{"formula": "Gd(SeO₃)Cl", "sg": "#62", "xc": "r²SCAN", "phonon free energy Fph(50 K) [meV/atom]": 55, "phonon free energy Fph(100 K) [meV/atom]": 51, "phonon free energy Fph(200 K) [meV/atom]": 35, "phonon free energy Fph(298 K) [meV/atom]": 11, "phonon free energy Fph(600 K) [meV/atom]": -102, "phonon free energy Fph(1000 K) [meV/atom]": -307}
{"formula": "Li₂ZnGeS₄", "sg": "#7", "xc": "r²SCAN", "longitudinal piezoelectric e constant maximised over direction [C m⁻²]": 0.23, "maximum longitudinal piezoelectric strain coefficient [pC/N]": 4.2, "maximum shear piezoelectric response d_shear [pC/N]": 7.6, "magnitude of dh [pC/N]": 0.8, "piezoelectric voltage constant g33 maximized over crystal orientation [mV m/N]": 62.3, "highest electromechanical coupling constant K² (thickness mode) [%]": 0.9}